DFT results

one Co atom adsorbed on the Au(111) slab with an applied equibiaxial tensile strain of 3% / GGA-PBEsol (remark: not checked against measurements) / hopping diffusion barrier in the easiest direction 0.110 eV / barrier for exchange with a surface atom 0.326 eV
individual Pt atom on the (110) surface of Cu / RPBE (remark: the same calculation in r2SCAN+rVV10 missed its lab check on barriers) / hopping diffusion barrier in the easiest direction 0.454 eV / hopping diffusion barrier in the second easiest direction 1.733 eV / barrier for exchange with a surface atom 0.288 eV
individual N atom on the (211) surface of Mo / r2SCAN+rVV10 (remark: this method missed its lab check on barriers; the slab's magnetism may be an artefact) / hopping diffusion barrier in the easiest direction 0.655 eV
individual Mg atom on the (111) surface of Ir / RPBE (remark: the same calculation in r2SCAN+rVV10 missed its lab check on barriers) / hopping diffusion barrier in the easiest direction 0.110 eV
a single Mo adatom on Al(111) with Pd in a quarter of its top layer / RPBE (remark: not checked against measurements; the adatom is partly embedded, or the surface buckles under it; functionals disagree on its spin; the added element's arrangement is assumed) / hopping diffusion barrier in the easiest direction 0.900 eV / barrier for exchange with a surface atom 0.061 eV
individual Na atom on the (100) surface of Rh / r2SCAN+rVV10 (remark: this method missed its lab check on barriers; the program warned about an electronic state) / hopping diffusion barrier in the easiest direction 0.113 eV
adsorbed W monomer on compressively strained Ag(111) (1.5%, biaxial) / GGA-PBEsol (remark: not checked against measurements) / hopping diffusion barrier in the easiest direction 0.031 eV